Calculated properties

crystal & space group & system & functional & remark & result \\
\hline
ZrB2 & No. 191 & fluorine trapped by the boron vacancy, F adjacent to 3 Zr and 4 B & r2SCAN & rough, from a coarse k-mesh & relaxation volume 9.3 Å³ \\
α-Al2O3 & - & Rh_{Al} center, charge -2, spin 1, about C3 symmetry, nucleus: Al with 6 O at 1.78 to 2.00 Å, 3.59 Å from the atom with the most spin, mean of 3 alike & HSE06 & the isotropic part lacks core polarization & isotropic ²⁷Al hyperfine coupling a 1.31 MHz; axial ²⁷Al hyperfine coupling b (A∥ = a + 2b) 0.40 MHz \\
ZnO in the P63mc structure containing 5.9×10²⁰ bromine impurities per cubic centimeter on 1.39% of the oxygen lattice positions & - & ordered array of charge-neutral dopants, undoped r2SCAN cell parameters, dopant point group 3m & r2SCAN & not checked against measurements & mean nearest-neighbor distance of Br 2.472 Å; shortest nearest-neighbor distance of Br 2.460 Å; longest nearest-neighbor distance of Br 2.507 Å; displacement of Br from the lattice site 0.06 Å; mean nearest-neighbor distance of the replaced atom in the undoped host 1.973 Å \\
inward migration of fluorine at the Co/Si-terminated (110) surface of CoSi2 & - & F overlayer of areal density 4.9 nm⁻² (4 atoms per cell), most weakly held atom penetrating from its optimal site on the surface to its optimal site no more than 2.15 Å beneath it, remainder left adsorbed & BEEF-vdW on rescaled rev-vdW-DF2 geometries & not checked against measurements & overall barrier (without zero-point energy) 4.18 eV \\
tungstenite (WS2) & No. 194 & H_{i}–N_{S} complex, 2H polytype, at the measured lattice, charge 0, C3v symmetry, local vibrational mode: the highest of 4, mainly a stretch of N-H & r2SCAN & - & share of the mode's kinetic energy (on the defect's H) 0.93; share of the mode's kinetic energy (on the defect's N) 0.07; angle of the motion from the c axis (for the defect's H) 0 degrees \\
OH-terminated β-Ga2O3(010) with 5.8 terminal OH/nm² plus 5.8 bridging OH/nm² & - & reaction O-H* + In(NMe2)3 → O-In(NMe2)2* + HNMe2 (first ligand exchange), lateral cell area of 1.37 nm² & rev-vdW-DF2//r2SCAN+rVV10 & not checked against measurements & reaction energy (from the separated reactants to the separated products) -1.45 eV; reaction energy (from the separated reactants to the separated products, at the best site found) -2.31 eV; reaction energy (from the separated reactants to the adsorbed products, before desorption) -1.64 eV; desorption energy of the gaseous product 0.19 eV \\
GaAs & - & W_{Ga} center, overall spin moment 2 μB when the defect charge is +1, 1 μB when it is 0 & HSE06 & the spin is unsure; such barriers missed their lab check, and real ones can be far lower & Marcus capture barrier (electron capture at charge +1) 0.46 eV \\
bare monoclinic HfO2(-111) & - & surface O atom (bonded to 2 Hf, and to C of the adsorbate; level with the adsorbate-free surface's top heavy atom) beside intact adsorbed dicobalt hexacarbonyl tert-butylacetylene, coverage 0.76 per nm² & r2SCAN+rVV10 & at best metastable, as a reacted form is lower & shortest bond length O-Hf 2.11 Å; longest bond length O-Hf 2.27 Å; bond length O-C (to the adsorbate) 1.32 Å \\